Relaxed structures from a DFT study of Rh on Hf's site in HfZrO4 (P21)

They can include metastable forms and reference structures, such as a clean host or a free molecule. Learned potentials proposed many of the starting structures, and made any amorphous part.

A periodic cell (Hf31O128RhZr32, charge -3), relaxed in r2SCAN:
192
Lattice="10.1016 -10.1551 -0.0009 -10.1016 -10.1551 0.0009 -10.097 0 -10.5312" pbc="T T T"
Hf -13.962 -15.241 -10.359
Hf -3.855 -10.166 -10.355
Hf -13.988 -10.132 -10.376
Hf -8.921 -10.126 -10.367
Hf -13.951 -5.071 -10.359
Hf -8.912 -15.161 -10.345
Rh -18.987 -9.204 -10.343
Hf -8.901 -5.061 -10.345
O -7.903 -6.923 -9.854
O -2.87 -11.967 -9.847
O -12.958 -11.946 -9.836
O -7.905 -11.912 -9.842
O -12.916 -6.873 -9.834
O -2.821 -6.87 -9.823
O -7.899 -2.21 -9.805
O -7.672 -16.693 -9.686
O -5.249 -13.965 -9.371
O -10.307 -13.915 -9.321
O -15.326 -8.856 -9.329
O -10.289 -8.866 -9.332
O -5.253 -8.882 -9.342
O -10.307 -3.842 -9.336
O -5.234 -3.819 -9.328
O -10.227 -16.447 -9.157
O -0.441 -8.833 -9.161
O -5.126 -16.481 -9.078
O -0.299 -11.52 -9.056
O -15.347 -11.416 -9.144
O -10.296 -11.386 -9.143
O -5.254 -11.425 -9.126
O -10.276 -6.351 -9.132
O -5.216 -6.355 -9.126
O -7.894 -19.545 -8.587
O -12.984 -14.518 -8.605
O -2.884 -14.521 -8.603
O -7.937 -14.376 -8.597
O -2.962 -9.505 -8.565
O -12.988 -9.448 -8.616
O -7.946 -9.448 -8.601
O -7.995 -4.541 -8.529
Zr -8.912 -17.786 -8.126
Zr -13.972 -12.678 -8.074
Zr -3.874 -12.691 -8.076
Zr -8.927 -12.622 -8.06
Zr -8.9 -7.585 -8.071
Zr -3.839 -7.626 -8.072
Zr -8.931 -2.509 -8.131
Zr -13.948 -7.603 -8.05
Zr -6.286 -15.267 -7.791
Zr -11.265 -15.212 -7.732
Zr -1.163 -10.171 -7.732
Zr -16.333 -10.145 -7.739
Zr -11.284 -10.122 -7.738
Zr -6.224 -10.13 -7.73
Zr -11.264 -5.051 -7.745
Zr -6.228 -5.083 -7.731
O -12.257 -11.974 -7.197
O -7.222 -11.939 -7.174
O -12.236 -6.9 -7.192
O -7.174 -6.941 -7.191
O -2.149 -6.894 -7.194
O -7.213 -1.807 -7.18
O -7.22 -17.055 -7.148
O -2.207 -12.007 -7.148
O -4.9 -13.972 -6.704
O -9.922 -13.925 -6.663
O -14.963 -8.879 -6.664
O -9.915 -8.862 -6.686
O -4.867 -8.873 -6.659
O -9.923 -3.792 -6.662
O -4.863 -3.796 -6.673
O 0.225 -8.865 -6.625
O -9.921 -16.459 -6.458
O -14.942 -11.417 -6.474
O -9.911 -11.388 -6.481
O -4.863 -11.416 -6.464
O -9.887 -6.33 -6.466
O -4.843 -6.338 -6.457
O -4.854 -16.503 -6.448
O 0.176 -11.401 -6.442
O -7.264 -14.484 -5.97
O -2.201 -14.498 -5.965
O -12.304 -9.396 -5.974
O -7.244 -9.396 -5.961
O -2.201 -9.39 -5.958
O 2.87 -9.42 -5.95
O -7.236 -4.331 -5.957
O -2.198 -4.323 -5.968
Hf -6.228 -2.522 -5.453
Hf -6.226 -17.762 -5.433
Hf -11.271 -12.672 -5.44
Hf -6.236 -12.691 -5.447
Hf -1.175 -12.686 -5.442
Hf -11.259 -7.598 -5.436
Hf -6.212 -7.607 -5.426
Hf -1.158 -7.602 -5.444
Hf -8.931 -15.206 -5.082
Hf -3.882 -15.227 -5.11
Hf -13.978 -10.14 -5.094
Hf -8.921 -10.133 -5.098
Hf -3.872 -10.148 -5.098
Hf 1.171 -10.133 -5.103
Hf -3.869 -5.064 -5.094
Hf -8.926 -5.05 -5.103
O -2.839 -17.025 -4.57
O -7.904 -11.935 -4.565
O -2.839 -11.936 -4.551
O 2.2 -11.95 -4.569
O -7.888 -6.852 -4.572
O -2.841 -6.863 -4.569
O 2.204 -6.857 -4.558
O -2.856 -1.793 -4.575
O -5.242 -13.955 -4.084
O -0.194 -13.943 -4.065
O -10.284 -8.861 -4.102
O -5.236 -8.872 -4.061
O -0.199 -8.863 -4.052
O 4.857 -8.873 -4.065
O -5.25 -3.796 -4.075
O -0.204 -3.776 -4.046
O -5.214 -16.499 -3.856
O -0.178 -16.477 -3.866
O -10.305 -11.396 -3.924
O -5.226 -11.421 -3.879
O -0.174 -11.405 -3.853
O 4.864 -11.408 -3.872
O -5.224 -6.331 -3.852
O -0.18 -6.325 -3.854
O -2.896 -19.596 -3.355
O -2.887 -14.515 -3.351
O -7.946 -14.527 -3.329
O 2.156 -14.51 -3.349
O -7.943 -9.435 -3.343
O -2.886 -9.436 -3.344
O 2.154 -9.434 -3.345
O -2.893 -4.366 -3.342
Zr -3.842 -17.76 -2.791
Zr -3.874 -12.674 -2.802
Zr 1.189 -12.666 -2.799
Zr -8.944 -12.625 -2.76
Zr -8.912 -7.582 -2.797
Zr -3.862 -7.594 -2.792
Zr 1.184 -7.589 -2.799
Zr -3.875 -2.52 -2.798
Zr -6.236 -15.227 -2.479
Zr -1.18 -15.203 -2.461
Zr -11.27 -10.178 -2.458
Zr -1.181 -10.131 -2.468
Zr 3.87 -10.125 -2.474
Zr -6.232 -5.047 -2.461
Zr -6.234 -10.148 -2.443
Zr -1.174 -5.039 -2.441
O -2.155 -17.022 -1.916
O -7.169 -12.024 -1.943
O -2.154 -11.977 -1.929
O 2.888 -11.951 -1.934
O -7.212 -6.866 -1.909
O -2.149 -6.899 -1.923
O 2.917 -6.936 -1.946
O -2.218 -1.816 -1.905
O -10.008 -8.813 -1.523
O -4.852 -13.97 -1.418
O 0.165 -13.916 -1.407
O -4.806 -8.871 -1.406
O 0.19 -8.868 -1.406
O 5.234 -8.876 -1.412
O -4.867 -3.791 -1.415
O 0.219 -3.813 -1.377
O -9.967 -11.457 -1.331
O -4.837 -16.503 -1.198
O 0.235 -16.442 -1.2
O -4.826 -11.41 -1.219
O 0.197 -11.395 -1.199
O 5.225 -11.405 -1.203
O -4.867 -6.328 -1.181
O 0.211 -6.335 -1.196
O -2.201 -14.471 -0.694
O 2.827 -14.406 -0.742
O -7.123 -9.385 -0.747
O -2.181 -9.418 -0.692
O 2.855 -9.409 -0.705
O 7.883 -9.396 -0.7
O 2.913 -4.443 -0.692
O -2.186 -4.33 -0.702
Hf -1.121 -17.778 -0.176
Hf -6.235 -12.722 -0.186
Hf -1.182 -12.663 -0.175
Hf 3.872 -12.668 -0.172
Hf -6.27 -7.616 -0.163
Hf -1.158 -7.601 -0.169
Hf 3.89 -7.611 -0.18
Hf -1.097 -2.463 -0.155

A periodic cell (Hf31O128RhZr32, charge -2, atomic moments summing to 1 μB), relaxed in r2SCAN:
192
Lattice="10.1016 -10.1551 -0.0009 -10.1016 -10.1551 0.0009 -10.097 0 -10.5312" pbc="T T T"
Hf -13.96 -15.256 -10.362
Hf -8.932 -15.193 -10.36
Hf -3.873 -10.158 -10.353
Hf -13.986 -10.144 -10.374
Hf -8.924 -10.134 -10.361
Hf -13.972 -5.072 -10.368
Hf -8.905 -5.04 -10.337
Rh -18.841 -10.395 -10.213
O -7.916 -6.912 -9.856
O -7.894 -16.983 -9.83
O -2.841 -11.961 -9.842
O -12.955 -11.941 -9.83
O -7.901 -11.941 -9.838
O -12.948 -6.871 -9.837
O -2.846 -6.884 -9.826
O -7.922 -2.33 -9.84
O -5.244 -13.959 -9.345
O -10.295 -13.913 -9.329
O -15.33 -8.875 -9.331
O -10.298 -8.867 -9.338
O -5.262 -8.884 -9.337
O -10.338 -3.804 -9.31
O -5.232 -3.832 -9.327
O -15.364 -11.431 -9.154
O -5.228 -16.496 -9.121
O -10.26 -16.42 -9.139
O -10.283 -11.396 -9.135
O -5.241 -11.429 -9.128
O -0.168 -11.411 -9.142
O -0.405 -8.739 -9.142
O -5.228 -6.359 -9.123
O -10.292 -6.339 -9.138
O -7.93 -19.55 -8.582
O -12.988 -14.517 -8.607
O -7.937 -14.488 -8.606
O -2.909 -14.54 -8.599
O -7.948 -9.451 -8.604
O -2.961 -9.5 -8.568
O -12.994 -9.444 -8.616
O -8.014 -4.55 -8.509
Zr -8.955 -17.767 -8.104
Zr -13.979 -12.681 -8.07
Zr -8.917 -12.662 -8.066
Zr -3.852 -12.68 -8.073
Zr -13.973 -7.599 -8.069
Zr -8.911 -7.585 -8.076
Zr -3.852 -7.622 -8.067
Zr -8.918 -2.548 -8.07
Zr -16.348 -10.133 -7.752
Zr -11.279 -15.207 -7.729
Zr -6.241 -15.229 -7.738
Zr -11.289 -10.133 -7.74
Zr -6.227 -10.135 -7.734
Zr -1.155 -10.104 -7.743
Zr -11.283 -5.056 -7.739
Zr -6.23 -5.091 -7.724
O -7.22 -17.055 -7.185
O -12.262 -11.983 -7.194
O -7.207 -11.972 -7.186
O -2.145 -11.998 -7.202
O -12.255 -6.905 -7.199
O -7.185 -6.945 -7.191
O -2.164 -6.885 -7.181
O -7.206 -1.823 -7.203
O -4.875 -13.953 -6.678
O -9.917 -13.94 -6.663
O -14.971 -8.875 -6.675
O -9.921 -8.87 -6.697
O -4.874 -8.874 -6.659
O -9.921 -3.797 -6.653
O -4.866 -3.8 -6.668
O 0.216 -8.865 -6.61
O -9.916 -16.474 -6.461
O -4.853 -16.491 -6.466
O -14.949 -11.413 -6.472
O -9.908 -11.406 -6.478
O -4.848 -11.412 -6.471
O 0.193 -11.397 -6.468
O -9.903 -6.333 -6.47
O -4.854 -6.339 -6.454
O -7.252 -14.481 -5.961
O -2.202 -14.484 -5.968
O -12.308 -9.405 -5.977
O -7.246 -9.414 -5.963
O -2.203 -9.386 -5.968
O 2.865 -9.419 -5.956
O -2.199 -4.319 -5.957
O -7.24 -4.331 -5.949
Hf -6.231 -17.762 -5.449
Hf -11.272 -12.673 -5.434
Hf -6.219 -12.679 -5.435
Hf -1.17 -12.676 -5.448
Hf -11.273 -7.603 -5.445
Hf -6.223 -7.613 -5.424
Hf -1.167 -7.597 -5.431
Hf -6.22 -2.527 -5.445
Hf -8.927 -15.215 -5.087
Hf -3.875 -15.223 -5.101
Hf -13.981 -10.141 -5.095
Hf -8.927 -10.142 -5.108
Hf -3.882 -10.138 -5.096
Hf 1.171 -10.135 -5.097
Hf -8.929 -5.065 -5.094
Hf -3.874 -5.065 -5.091
O -2.846 -17.022 -4.574
O -7.902 -11.947 -4.569
O -2.843 -11.933 -4.572
O 2.204 -11.949 -4.573
O -7.901 -6.86 -4.581
O -2.849 -6.863 -4.56
O 2.199 -6.865 -4.568
O -2.851 -1.79 -4.567
O -5.243 -13.953 -4.076
O -0.195 -13.942 -4.066
O -10.286 -8.87 -4.124
O -5.248 -8.872 -4.056
O 4.851 -8.876 -4.075
O -5.243 -3.792 -4.066
O -0.196 -3.782 -4.055
O -0.203 -8.864 -4.047
O -5.22 -16.501 -3.871
O -0.191 -16.482 -3.866
O -10.291 -11.403 -3.885
O -5.232 -11.413 -3.875
O -0.178 -11.405 -3.865
O 4.874 -11.415 -3.865
O -5.23 -6.331 -3.856
O -0.183 -6.323 -3.857
O -2.889 -19.589 -3.351
O -2.889 -14.509 -3.354
O -7.951 -14.527 -3.33
O 2.153 -14.518 -3.338
O -7.963 -9.453 -3.345
O -2.893 -9.435 -3.345
O 2.149 -9.444 -3.341
O -2.891 -4.361 -3.339
Zr -3.856 -17.76 -2.794
Zr -3.871 -12.668 -2.811
Zr 1.184 -12.67 -2.805
Zr -8.923 -12.641 -2.785
Zr -8.939 -7.601 -2.793
Zr -3.873 -7.597 -2.789
Zr 1.18 -7.591 -2.796
Zr -3.853 -2.519 -2.791
Zr -6.234 -15.238 -2.486
Zr -1.188 -15.209 -2.457
Zr -11.259 -10.124 -2.463
Zr -1.185 -10.128 -2.468
Zr 3.869 -10.136 -2.477
Zr -6.236 -5.066 -2.461
Zr -6.266 -10.146 -2.43
Zr -1.176 -5.041 -2.444
O 2.914 -6.951 -1.954
O -2.192 -17.004 -1.91
O -7.163 -12.046 -1.941
O -2.151 -11.976 -1.933
O 2.894 -11.979 -1.929
O -7.211 -6.906 -1.93
O -2.154 -6.892 -1.922
O -2.139 -1.828 -1.918
O -10.08 -8.743 -1.536
O -4.849 -13.973 -1.419
O 0.175 -13.924 -1.403
O -4.858 -8.878 -1.405
O 0.181 -8.863 -1.4
O 5.227 -8.884 -1.411
O -4.868 -3.801 -1.41
O 0.203 -3.78 -1.383
O -4.854 -16.507 -1.201
O 0.203 -16.445 -1.196
O -9.859 -11.376 -1.241
O -4.823 -11.416 -1.221
O 0.196 -11.395 -1.203
O 5.245 -11.419 -1.202
O -4.867 -6.344 -1.192
O 0.208 -6.316 -1.193
O -2.202 -14.467 -0.691
O 2.849 -14.472 -0.706
O -7.211 -9.431 -0.707
O -2.202 -9.404 -0.701
O 2.851 -9.422 -0.704
O 7.872 -9.409 -0.69
O 2.919 -4.477 -0.698
O -2.195 -4.321 -0.696
Hf -1.141 -17.794 -0.166
Hf -6.194 -12.755 -0.2
Hf -1.179 -12.668 -0.174
Hf 3.878 -12.687 -0.171
Hf -6.274 -7.648 -0.171
Hf -1.167 -7.592 -0.172
Hf 3.877 -7.613 -0.177
Hf -1.114 -2.472 -0.171

A periodic cell (Hf31O128RhZr32, atomic moments summing to 1 μB), relaxed in r2SCAN:
192
Lattice="10.1016 -10.1551 -0.0009 -10.1016 -10.1551 0.0009 -10.097 0 -10.5312" pbc="T T T"
Hf -13.956 -15.251 -10.366
Hf -8.932 -15.217 -10.358
Hf -13.981 -10.151 -10.363
Hf -8.925 -10.145 -10.365
Hf -3.874 -10.147 -10.367
Hf -13.973 -5.074 -10.37
Hf -8.927 -5.061 -10.36
Rh -18.945 -10.324 -10.158
O -7.893 -16.996 -9.818
O -12.944 -11.94 -9.828
O -7.894 -11.947 -9.833
O -2.823 -11.934 -9.821
O -12.95 -6.87 -9.833
O -7.901 -6.866 -9.841
O -2.844 -6.882 -9.839
O -7.89 -1.869 -9.836
O -10.218 -19.063 -9.408
O -10.299 -8.874 -9.351
O -10.3 -13.957 -9.328
O -5.241 -13.957 -9.338
O -15.348 -8.885 -9.327
O -5.24 -8.881 -9.336
O -10.298 -3.787 -9.319
O -5.226 -3.815 -9.336
O -10.292 -16.519 -9.127
O -5.234 -16.501 -9.129
O -15.33 -11.431 -9.132
O -10.277 -11.416 -9.131
O -5.224 -11.424 -9.126
O -0.133 -11.419 -9.118
O -10.282 -6.332 -9.135
O -5.23 -6.345 -9.127
O -7.926 -19.628 -8.576
O -12.988 -14.531 -8.606
O -7.943 -14.511 -8.603
O -2.897 -14.525 -8.611
O -12.998 -9.443 -8.616
O -7.938 -9.44 -8.618
O -2.871 -9.43 -8.617
O -7.937 -4.368 -8.606
Zr -8.915 -17.77 -8.088
Zr -13.955 -12.693 -8.063
Zr -8.915 -12.678 -8.064
Zr -3.861 -12.685 -8.067
Zr -13.967 -7.601 -8.066
Zr -8.916 -7.6 -8.073
Zr -3.86 -7.6 -8.074
Zr -8.905 -2.556 -8.013
Zr -11.278 -15.226 -7.73
Zr -6.236 -15.221 -7.738
Zr -16.299 -10.155 -7.721
Zr -11.288 -10.142 -7.743
Zr -6.23 -10.14 -7.739
Zr -1.183 -10.14 -7.735
Zr -11.289 -5.063 -7.74
Zr -6.222 -5.072 -7.731
O -7.207 -17.07 -7.197
O -12.254 -11.989 -7.188
O -7.209 -11.976 -7.186
O -2.135 -11.981 -7.202
O -12.26 -6.899 -7.201
O -7.204 -6.905 -7.198
O -2.159 -6.903 -7.184
O -7.192 -1.836 -7.187
O -9.918 -13.956 -6.666
O -4.871 -13.956 -6.676
O -14.962 -8.877 -6.664
O -9.923 -8.88 -6.708
O -4.864 -8.879 -6.677
O 0.167 -8.877 -6.693
O -9.921 -3.808 -6.658
O -4.865 -3.803 -6.667
O -9.901 -16.495 -6.466
O -4.857 -16.492 -6.468
O -14.946 -11.419 -6.462
O -9.907 -11.418 -6.466
O -4.848 -11.417 -6.466
O 0.203 -11.419 -6.455
O -9.904 -6.337 -6.473
O -4.854 -6.338 -6.463
O -7.251 -14.49 -5.966
O -2.203 -14.478 -5.973
O -12.308 -9.408 -5.983
O -7.249 -9.403 -5.974
O -2.202 -9.414 -5.967
O 2.849 -9.406 -5.977
O -7.256 -4.325 -5.97
O -2.197 -4.335 -5.962
Hf -6.225 -17.762 -5.439
Hf -11.27 -12.688 -5.43
Hf -6.223 -12.689 -5.438
Hf -1.174 -12.685 -5.428
Hf -11.276 -7.607 -5.448
Hf -6.223 -7.61 -5.438
Hf -1.177 -7.607 -5.438
Hf -6.213 -2.538 -5.427
Hf -8.931 -15.221 -5.094
Hf -3.876 -15.224 -5.099
Hf -8.924 -10.151 -5.117
Hf -13.972 -10.143 -5.09
Hf -3.887 -10.139 -5.096
Hf 1.178 -10.144 -5.098
Hf -8.926 -5.076 -5.091
Hf -3.871 -5.079 -5.091
O -2.852 -17.021 -4.575
O -7.889 -11.945 -4.558
O -2.85 -11.939 -4.572
O 2.21 -11.942 -4.567
O -7.893 -6.86 -4.581
O -2.857 -6.882 -4.559
O 2.201 -6.866 -4.569
O -2.838 -1.785 -4.558
O -5.246 -13.951 -4.07
O -0.19 -13.947 -4.066
O -10.28 -8.882 -4.15
O -5.255 -8.877 -4.068
O -0.196 -8.873 -4.077
O 4.848 -8.877 -4.073
O -5.242 -3.804 -4.063
O -0.194 -3.793 -4.058
O -5.231 -16.492 -3.865
O -0.196 -16.487 -3.87
O -10.269 -11.415 -3.856
O -5.237 -11.411 -3.86
O -0.179 -11.412 -3.862
O 4.879 -11.419 -3.86
O -5.231 -6.342 -3.853
O -0.187 -6.335 -3.863
O -2.893 -19.574 -3.358
O -2.888 -14.505 -3.355
O -7.95 -14.518 -3.338
O 2.158 -14.525 -3.339
O -7.956 -9.446 -3.343
O -2.906 -9.444 -3.338
O 2.155 -9.442 -3.347
O -2.891 -4.365 -3.344
Zr -3.868 -17.751 -2.799
Zr -8.912 -12.66 -2.784
Zr -3.862 -12.676 -2.806
Zr 1.187 -12.675 -2.799
Zr -8.938 -7.598 -2.81
Zr -3.885 -7.616 -2.786
Zr 1.18 -7.598 -2.804
Zr -3.855 -2.527 -2.793
Zr -6.241 -15.222 -2.474
Zr -1.183 -15.207 -2.462
Zr -6.282 -10.169 -2.468
Zr -11.279 -10.128 -2.486
Zr -1.186 -10.137 -2.473
Zr 3.868 -10.142 -2.474
Zr -6.241 -5.08 -2.458
Zr -1.182 -5.05 -2.462
O -2.195 -16.999 -1.912
O -7.181 -12.014 -1.922
O -2.155 -11.974 -1.925
O 2.898 -11.982 -1.924
O -7.216 -6.932 -1.911
O -2.169 -6.895 -1.926
O 2.888 -6.908 -1.929
O -2.128 -1.843 -1.92
O -10.093 -8.748 -1.582
O -4.863 -13.962 -1.412
O 0.181 -13.934 -1.402
O -4.955 -8.899 -1.397
O 0.169 -8.867 -1.413
O 5.221 -8.877 -1.414
O -4.87 -3.81 -1.408
O 0.187 -3.77 -1.395
O -4.871 -16.494 -1.198
O 0.196 -16.456 -1.197
O -4.843 -11.425 -1.202
O 0.194 -11.401 -1.203
O 5.256 -11.422 -1.2
O -9.875 -11.336 -1.155
O -4.866 -6.356 -1.188
O 0.192 -6.321 -1.204
O -2.205 -14.464 -0.7
O 2.843 -14.486 -0.7
O -2.229 -9.391 -0.715
O 2.844 -9.409 -0.707
O 7.865 -9.403 -0.714
O -2.197 -4.325 -0.696
O 2.857 -4.344 -0.699
O -7.376 -9.458 -0.634
Hf -1.156 -17.791 -0.212
Hf -6.174 -12.716 -0.188
Hf -1.171 -12.679 -0.171
Hf 3.878 -12.69 -0.172
Hf -1.178 -7.599 -0.178
Hf 3.873 -7.612 -0.173
Hf -1.15 -2.5 -0.175
Hf -6.255 -7.619 -0.143

A periodic cell (Hf31O128RhZr32, charge +2, atomic moments summing to 2.8 μB), relaxed in r2SCAN:
192
Lattice="10.1016 -10.1551 -0.0009 -10.1016 -10.1551 0.0009 -10.097 0 -10.5312" pbc="T T T"
Hf -13.951 -15.265 -10.367
Hf -8.935 -15.223 -10.36
Hf -13.995 -10.153 -10.359
Hf -8.935 -10.145 -10.359
Hf -3.891 -10.136 -10.365
Hf -13.967 -5.054 -10.365
Hf -8.93 -5.062 -10.356
Rh -18.977 -10.35 -10.101
O -7.902 -17.037 -9.81
O -7.904 -11.951 -9.829
O -12.956 -11.929 -9.83
O -2.822 -11.917 -9.798
O -12.966 -6.867 -9.828
O -7.909 -6.855 -9.837
O -2.853 -6.881 -9.835
O -7.886 -1.815 -9.836
O -10.172 -19.096 -9.494
O -10.322 -8.877 -9.352
O -10.306 -13.971 -9.328
O -5.245 -13.953 -9.33
O -15.438 -8.899 -9.332
O -5.248 -8.88 -9.333
O -10.292 -3.78 -9.305
O -5.222 -3.825 -9.341
O -10.304 -16.547 -9.126
O -5.243 -16.493 -9.144
O -15.352 -11.443 -9.142
O -10.286 -11.423 -9.119
O -5.232 -11.419 -9.125
O -0.108 -11.428 -9.054
O -10.294 -6.33 -9.137
O -5.236 -6.348 -9.125
O -12.991 -14.53 -8.607
O -7.954 -14.528 -8.603
O -2.898 -14.513 -8.613
O -13.043 -9.443 -8.612
O -7.947 -9.435 -8.615
O -2.862 -9.415 -8.621
O -7.931 -4.354 -8.611
O -8.002 -19.717 -8.542
Zr -8.928 -17.755 -8.063
Zr -13.954 -12.705 -8.066
Zr -8.924 -12.686 -8.062
Zr -3.883 -12.682 -8.059
Zr -13.97 -7.596 -8.059
Zr -8.93 -7.602 -8.07
Zr -3.871 -7.597 -8.07
Zr -8.914 -2.604 -7.944
Zr -11.286 -15.229 -7.732
Zr -6.247 -15.216 -7.733
Zr -16.275 -10.168 -7.689
Zr -1.233 -10.165 -7.693
Zr -11.305 -10.144 -7.742
Zr -6.244 -10.14 -7.738
Zr -11.304 -5.075 -7.734
Zr -6.223 -5.079 -7.729
O -7.217 -17.078 -7.204
O -12.266 -11.992 -7.184
O -7.219 -11.98 -7.184
O -2.15 -11.985 -7.18
O -12.277 -6.901 -7.198
O -7.216 -6.901 -7.192
O -2.17 -6.899 -7.174
O -7.198 -1.836 -7.198
O -9.924 -13.963 -6.665
O -4.877 -13.962 -6.675
O -14.965 -8.877 -6.656
O -9.936 -8.888 -6.715
O -4.872 -8.882 -6.678
O 0.142 -8.887 -6.716
O -4.872 -3.803 -6.664
O -9.939 -3.827 -6.64
O -9.9 -16.506 -6.474
O -4.873 -16.495 -6.475
O -14.957 -11.416 -6.463
O -4.856 -11.422 -6.466
O -9.916 -6.345 -6.47
O -4.862 -6.337 -6.459
O -9.92 -11.42 -6.448
O 0.188 -11.44 -6.421
O -7.258 -14.493 -5.971
O -2.214 -14.485 -5.97
O -12.319 -9.408 -5.985
O -7.259 -9.402 -5.961
O -2.212 -9.414 -5.956
O 2.832 -9.405 -5.996
O -7.277 -4.311 -5.976
O -2.204 -4.335 -5.961
Hf -6.233 -17.764 -5.434
Hf -11.28 -12.696 -5.428
Hf -6.224 -12.703 -5.449
Hf -1.187 -12.699 -5.401
Hf -11.283 -7.613 -5.445
Hf -6.231 -7.608 -5.44
Hf -1.186 -7.603 -5.434
Hf -6.216 -2.548 -5.416
Hf -8.94 -15.229 -5.103
Hf -3.884 -15.233 -5.1
Hf -8.933 -10.156 -5.115
Hf 1.17 -10.155 -5.089
Hf -13.977 -10.14 -5.084
Hf -3.896 -10.141 -5.103
Hf -8.933 -5.086 -5.083
Hf -3.875 -5.083 -5.085
O -2.864 -17.027 -4.574
O -2.856 -11.935 -4.565
O 2.21 -11.94 -4.565
O -7.897 -6.858 -4.573
O -2.867 -6.889 -4.551
O 2.193 -6.868 -4.572
O -7.871 -11.936 -4.547
O -2.828 -1.766 -4.542
O -10.278 -8.889 -4.162
O -5.25 -13.956 -4.069
O -0.191 -13.951 -4.053
O -5.261 -8.886 -4.077
O -0.205 -8.877 -4.085
O 4.837 -8.879 -4.071
O -5.243 -3.805 -4.059
O -0.192 -3.796 -4.062
O -5.245 -16.494 -3.867
O -0.208 -16.49 -3.867
O -5.235 -11.423 -3.869
O 4.882 -11.422 -3.856
O -0.196 -6.334 -3.87
O -10.247 -11.421 -3.815
O -0.184 -11.414 -3.845
O -5.236 -6.35 -3.845
O -2.9 -19.561 -3.357
O -7.95 -14.512 -3.351
O -2.89 -14.505 -3.359
O 2.155 -14.525 -3.336
O -2.928 -9.451 -3.33
O -7.951 -9.443 -3.302
O 2.149 -9.441 -3.35
O -2.888 -4.356 -3.342
Zr -3.887 -17.744 -2.798
Zr -8.889 -12.69 -2.806
Zr -3.841 -12.69 -2.811
Zr 1.182 -12.672 -2.789
Zr -8.942 -7.585 -2.811
Zr -3.881 -7.621 -2.784
Zr 1.17 -7.6 -2.804
Zr -3.853 -2.524 -2.786
Zr -6.245 -15.231 -2.476
Zr -1.182 -15.197 -2.459
Zr -6.248 -10.199 -2.542
Zr -11.304 -10.115 -2.503
Zr -1.196 -10.136 -2.469
Zr 3.859 -10.144 -2.471
Zr -6.242 -5.07 -2.465
Zr -1.18 -5.042 -2.468
O -2.214 -16.984 -1.908
O -7.204 -11.989 -1.89
O -2.154 -11.976 -1.92
O 2.896 -11.985 -1.919
O -7.221 -6.933 -1.886
O -2.176 -6.878 -1.926
O 2.874 -6.899 -1.928
O -2.11 -1.837 -1.906
O -10.134 -8.721 -1.624
O -4.869 -13.961 -1.413
O 0.184 -13.929 -1.39
O -5.054 -8.896 -1.386
O 0.149 -8.858 -1.413
O 5.212 -8.876 -1.411
O -4.872 -3.805 -1.403
O 0.185 -3.728 -1.388
O -4.886 -16.491 -1.199
O 0.189 -16.448 -1.201
O -4.841 -11.422 -1.219
O 0.184 -11.394 -1.193
O 5.258 -11.42 -1.195
O -4.849 -6.339 -1.191
O 0.185 -6.301 -1.208
O -9.881 -11.259 -1.042
O -2.211 -14.458 -0.702
O 2.85 -14.503 -0.689
O -2.271 -9.368 -0.723
O 2.831 -9.406 -0.708
O 7.857 -9.395 -0.715
O -2.193 -4.31 -0.69
O 2.842 -4.315 -0.705
O -7.58 -9.505 -0.6
Hf -1.178 -17.775 -0.242
Hf -6.131 -12.737 -0.204
Hf -1.173 -12.679 -0.164
Hf 3.87 -12.688 -0.168
Hf -1.188 -7.591 -0.182
Hf 3.859 -7.613 -0.17
Hf -1.187 -2.518 -0.15
Hf -6.209 -7.529 -0.137
